Simulation summary

| Crystal | System | Method | Result |
|---|---|---|---|
| [SnCl2(OH)4]²⁻ in aqueous solution | octahedral, S = 0 | B3LYP-D4/C-PCM with no outer waters | r(Sn–Cl) 2.573 Å; shortest Sn–OH bond length 2.061 Å; longest Sn–OH bond 2.069 Å |
| [SnCl3]− in water | trigonal pyramidal, spin multiplicity 1 | B3LYP-D4/C-PCM with no outer waters | r(Sn–Cl) 2.557 Å |